Simulation summary

At the r2SCAN+D3(BJ) level, 1T-Se2V (under uniaxial strain of +2% in the [0001] direction) shows a density of states within about 0.2 eV of the Fermi level of 0.515 states/eV per atom, a mean Fermi velocity of 1.760 10⁵ m/s, a spin polarisation near the Fermi level of 83.96 %, a largest spin moment on one atom of 1.304 μB, an energy relative to the unstrained cell of 0.866 meV/atom and a uniaxial stress, positive in tension of 0.657 GPa. At the PET-OMat-S (machine-learned potential) level, ordered Sc0.25Ga0.5Al0.25N (P3m1, trigonal) ((0001) in-plane biaxial strain of -3%) shows a volume of 12 Å³/atom. According to r2SCAN, CsGaPH (P3m1) has a volume of 23 Å³/atom. According to OFR2, hexagonal InSc3 (P63/mmc, hexagonal) has a formation energy of -0.3 eV/atom. According to TASK, MnO6Ta2 (C2/m, monoclinic) (lattice fixed to that of MnV2O6) has a magnetic moment of 0.6 μB/atom. At the PBEsol level, PdCu4Sb (F-43m) shows a bulk modulus of 146 GPa. According to PBEsol on HSE06 bands + SOC, half-Heusler HfRhAs (F-43m) has an electron mobility at 300 K (mean over directions) of 415.6 cm²/(V s) and a hole mobility at 300 K (mean over directions) of 227.8 cm²/(V s). At the HSE06 level, CuHg3Ti4 (I4/mmm, tetragonal) shows a magnetic moment of 0.6 μB/atom. According to HSE12s, Au2Ga2Zn (P-3m1, trigonal) (lattice fixed to that of Pt2ZnGa2) has a calculated band gap of 0.0 eV. According to SCAN+rVV10, Pd3Cd2 (I4/mmm) has a density of states within about 0.2 eV of the Fermi level of 0.286 states/eV per atom. According to PBEsol, ZnGa2O4 (Cmcm) has a formation energy of -1.7 eV/atom. At the optB88-vdW level, ClNa2O6Sc (R-3, rhombohedral) shows a volume of 10 Å³/atom.